DFT results

[rev-vdW-DF2] O6SeSn3 (P-1): CBM effective mass = 0.67 m0